Simulation summary

rev-vdW-DF2//r2SCAN+rVV10 run on (101) surface of α-cristobalite SiO2 with 4.9 Q³ silanols per nm², reaction O-AlMe(OiPr)* + N2H4 → O-Al(OiPr)(NHNH2)* + CH4 (co-reactant's ligand exchange; following O-H* + AlMe2(OiPr) → O-AlMe(OiPr)* + CH4; the grafted Al is bonded to one O and one OH of the surface), 1.63 nm² surface cell (remark: r2SCAN+rVV10 missed its lab check on barriers) finished: activation barrier (from the adsorbed state) = 1.44 eV, transition-state energy (relative to the separated reactants) = 0.52 eV, reverse barrier (from the adsorbed products) = 1.31 eV